Computed values

bare Cu(111) surface, surface Cu atom (bonded to 9 Cu, and to Cl of the adsorbate; level with the adsorbate-free surface's top heavy atom; one of 6 alike) beside the adsorbed product of the step MoOCl4 → MoOCl3* + Cl*, coverage 1.14 per nm²
functional: r2SCAN ΔSCF on r2SCAN+rVV10 geometries
remark: its lab check passed, but had no case like this; may be in another magnetic state; the product may have lower forms
Cu 2p3/2 binding energy (referenced to the Fermi level, calibrated to one measured line): 932.45 eV
XPS chemical shift of Cu 2p3/2 from the substrate component: -0.35 eV
Cu 2p3/2 CLS in the initial-state approximation, relative to the substrate peak: -0.34 eV
final-state (screening) contribution to the Cu 2p3/2 binding energy shift from the substrate line: -0.01 eV